Calculated properties

single niobium adatom on suspended monolayer GaSe without defects
functional: HSE06+rVV10 on r²SCAN+rVV10 geometries
remark: the same calculation in r2SCAN+rVV10 missed its lab check; the top is a crossing of two electronic states; the highest hop lies on one face, not in the crossing
saddle-point energy for permeation relative to the free atom: -1.33 eV

amorphous HfO2 with 6.7 OH per nm², reaction O-H* + HfI4 → O-HfI3* + HI at a full inhibitor layer of butanethiol (bound by BuSH + OH* → C4H9S* + H2O; 3.3 per nm²), 1.19 nm² cell
functional: rev-vdW-DF2//r²SCAN+rVV10
remark: not checked against measurements; one patch of a glass that a learned potential made
ΔE‡ relative to the separated reactants: 0.43 eV
ETS − EIS, with the adsorbed state as initial state (IS): 1.39 eV
shift of the transition-state energy by the inhibitor, inhibited less uninhibited surface, each at its best site: 2.16 eV
ΔE, separated reactants → adsorbed products: 0.22 eV
overall energy change of reaction from isolated reactants to isolated products: 0.34 eV

HF on H-terminated 4H-SiC(000-1), all top-layer C dangling bonds capped by H, molecular adsorbate, areal density 1.02 nm⁻²
functional: rev-vdW-DF2//r²SCAN+rVV10
remark: not checked against measurements
adsorption energy, defined as E(adsorbate/surface) − E(surface) − E(free adsorbate): -0.15 eV

the gas-phase dissociative ionization e⁻ + ZrMeF2 → ZrF2 + CH3⁺ + 2 e⁻
functional: r²SCAN-D4//ωB97X-D3(BJ)
remark: not checked against measurements; a ground state's spin is unsure
thermodynamic threshold (T = 0 K): 13.19 eV

displacement of 2 H2O from [Sn(H2O)5]²⁺(aq) by NO3⁻(aq) to form [Sn(NO3)(H2O)3]⁺(aq), ligand, in any protonation state: nitrate
functional: r²SCAN-D4/SMD//B3LYP-D4 with 12 explicit outer waters
remark: the same calculation in ωB97M-V/SMD missed its lab check; the method's mean absolute error on like measurements is 1.9 log units
log10 of the association constant at 25 °C: -0.8

metathesis reaction CuCl + SiH2Cl2 → CuH + SiHCl3 in the gas phase
functional: transition-state theory with Eckart tunneling on ωB97M-V//ωB97X-D3(BJ)
remark: not checked against measurements
log10 of the fraction of collisions leading to reaction at 100 °C (high-pressure limit): -8.5
log10 of the fraction of collisions leading to reaction at 200 °C (high-pressure limit): -7.5
log10 of the fraction of collisions leading to reaction at 300 °C (high-pressure limit): -6.9
log10 of the fraction of collisions leading to reaction at 400 °C (high-pressure limit): -6.4

hafnium zirconate (HfZrO4) (Pc), Cu dopant on a Hf site, polar orthorhombic phase, Hf and Zr in alternate (001) planes, charge 0, spin 3/2, about C1 symmetry, nucleus: Cu with 6 O at 1.96 to 2.17 Å, part of the defect and with the most spin
functional: hybrid DFT (HSE06)
remark: transition-metal guests' couplings missed their lab check; a lower, rearranged state exists; the orbital term is left out, and may be large
dipolar ⁶³Cu hyperfine coupling A_dip (A∥ = A_iso + 2A_dip): 15.2 MHz

titanium trialuminide (TiAl3) (I4/mmm), O interstitial defect, another low-energy site, O with 3 Al and 1 Ti neighbors, 1.61 Å from the nearest ideal Al lattice position
functional: DFT (r2SCAN)
shortest O-Al interatomic distance: 1.80 Å
shortest O-Ti interatomic distance: 1.99 Å

oxygen vacancy with incorporated fluorine near the interface between amorphous HfO2 and the amorphous InGa3Zn2O8 beneath it, 0.7 Å from interface 2 on the amorphous InGa3Zn2O8 side
functional: hybrid DFT (HSE06)
remark: one site in one model; not checked against measurements
detachment energy of fluorine as a free atom, with the charge state staying at +1: 6.11 eV

adlayer of cod on Si-terminated PtSi(011) (axes b < a < c), 1.58 nm² cell, cod: 1,5-cyclooctadiene
functional: optB88-vdW//rev-vdW-DF2
remark: not checked against measurements; lies above a mixture of thinner and denser layers in rev-vdW-DF2
average E_ads at 1.3 adsorbates/nm², negative for exothermic adsorption: -2.00 eV

surface step SiHOC(CH3)(CHC(CH3)(O))* → acac* + SiH* on the Co/Si-terminated CoSi(100) surface, acac: acetylacetonate
functional: r²SCAN+rVV10//rev-vdW-DF2
remark: the same calculation in rev-vdW-DF2 missed its lab check; the barrier may be too low, as DFT didn't follow the whole path; the slab's lower magnetic state isn't used
activation energy from the adsorbed reactant: 1.14 eV

VCp2 adsorbed on hydroxylated α-Al2O3(0001), with 15.3 bridging OH per nm², molecular adsorbate, areal density 0.73 nm⁻²
functional: rev-vdW-DF2//r²SCAN+rVV10
remark: not checked against measurements
adsorption energy, defined as E(adsorbate/surface) − E(surface) − E(free adsorbate): -0.67 eV

gaseous Si(O)MeF, name: fluoro(methyl)oxosilicon
functional: ωB97M-V//ωB97X-D3(BJ)
root-mean-square radius of the excess electron's orbital at the optimized anion geometry: 1.9 Å

wurtzite GaN (P63mc), Ni on Ga's site, charge -1, spin 1, about C1 symmetry, nucleus: Ni with 4 N at 2.01 to 2.03 Å, part of the defect and with the most spin
functional: r²SCAN on HSE06 geometries
remark: not checked against measurements
⁶¹Ni quadrupole coupling constant: -31.2 MHz

amorphous InGaZnO_x (In/Ga/Zn molar ratio 5/1/3), O atom (bonded to 3 In at 2.05 to 2.19 Å), defect-free quenched configuration #3
functional: r²SCAN with semicore states
remark: such values missed their lab check; a learned potential made the glass
¹⁷O quadrupolar coupling constant C_Q: 6.10 MHz

the reaction Si3H8* → SiH3SiH2* + SiH3* on Si-terminated C54-TiSi2(111)
functional: r²SCAN+rVV10//rev-vdW-DF2
remark: the same calculation in rev-vdW-DF2 missed its lab check; an earlier saddle may be higher; it probably has a faster way to split
activation energy from the adsorbed reactant: 0.34 eV
transition-state level on the energy profile, with the gas-phase reactant as zero: -0.48 eV

oxygen vacancy near the a-Al2O3/a-InGa3Zn2O8 interface, 0.4 Å into the amorphous Al2O3 from interface 2, total charge 0, reaction: among the atoms of the O vacancy + H2, a step that breaks Ga-H, Zn-O, Zn-O, O-Al and O-H and forms Ga-H, Zn-O, Zn-O, O-Al, Al-H, Al-O and Al-H
functional: r²SCAN+rVV10
remark: one path at one site in one model; not checked against measurements
FS energy referenced to the separated reactants, neutral site and gas-phase H2: -0.23 eV

gas-phase reaction MoOCl2 → MoCl2 + O
functional: r²SCAN+rVV10//PBE0-D3(BJ)
remark: not checked against measurements
molar reaction enthalpy at 298 K: 662.4 kJ mol⁻¹

prereaction complex for the addition MoOF4(g) + CH3OH(g) → Mo(CH3O)(OH)F4(g), singlet state
functional: ωB97X-D3(BJ)
H-O internuclear distance for the bond broken in going from reactants to products: 0.97 Å
hydrogen-oxygen bond order from Mayer analysis for the bond that the reaction breaks: 0.92
r(Mo–O) for the bond made in the reaction: 2.21 Å
molybdenum-oxygen bond order from Mayer analysis for the bond that the reaction forms: 0.41
r(H–O) for the bond made in the reaction: 3.38 Å
hydrogen-oxygen bond order from Mayer analysis for the bond that the reaction forms: 0.00

reaction Ir(C2H4)2Cp(g) + 37/4 O2(g) → Ir(s) + C2H4(g) + 7 CO2(g) + 9/2 H2O(g)
functional: rev-vdW-DF2
remark: this method missed its lab check, putting depositions too far uphill
electronic energy change of the reaction, ΔE: -39.42 eV
reaction Gibbs energy at 200 °C with all gaseous species at partial pressures of 1 bar: -40.55 eV
reaction Gibbs energy at 300 °C with all gaseous species at partial pressures of 1 bar: -40.83 eV
reaction Gibbs energy at 400 °C with all gaseous species at partial pressures of 1 bar: -41.12 eV

the reaction Cu(C2H5)* + H* → Cu* + C2H6* on Cu(111)
functional: harmonic transition-state theory on optB88-vdW//rev-vdW-DF2
remark: the same calculation in rev-vdW-DF2 missed its lab check on barriers; the saddle is only one stage's, and another may be higher; DFT didn't follow the whole path
base-10 logarithm of the per-site forward rate constant in s⁻¹ at 200 °C and unit coverages: 5.5
base-10 logarithm of the per-site forward rate constant in s⁻¹ at 300 °C and unit coverages: 6.8
base-10 logarithm of the per-site forward rate constant in s⁻¹ at 400 °C and unit coverages: 7.7
log10 of the reverse rate coefficient in s⁻¹ per surface site at 300 °C, for unit coverages of the reacting species: 0.9

otherwise clean Si(001)-2×1, strained by −1.5% in its plane, reaction SiH2* → SiH* + H* (decomposition of an adsorbed fragment; the group's H moves to a surface Si atom that is two bonds from its site) bridging the two atoms of one dimer (Si and Si), 2.29 nm² cell
functional: rev-vdW-DF2//r²SCAN+rVV10
remark: r2SCAN+rVV10 missed its lab check on barriers; the path was followed in a higher electronic state
energy barrier: 1.00 eV
barrier for the reverse reaction: 0.81 eV

HgIn (R-3m), r2SCAN structure
functional: PBEsol + Boltzmann transport with a constant mean free path
remark: the same calculation in r2SCAN missed its lab check
low-field ordinary Hall constant at 295 K for a field applied along the a direction (positive if hole-like): -0.438 ×10⁻¹⁰ m³/C
weak-field ordinary Hall constant at 295 K for a c-axis field (positive if hole-like): -0.417 ×10⁻¹⁰ m³/C
direction-averaged initial slope dρ_H/dB of the ordinary Hall resistivity at 295 K (negative if electron-like): -0.431 ×10⁻¹⁰ m³/C

Ge(100)-(2×1), with one OH and one H on each dimer, and every OH on the same side of the row, band of the torsion of OH bonded to Ge (the higher in wavenumber of 2 such; one mode per cell) at the reacting site after the step O-H* + SiMe3(NMe2) → O-SiMe3* + HNMe2, 1.3 nm² cell
functional: rev-vdW-DF2
remark: the product may have lower forms
harm. freq.: 487 1/cm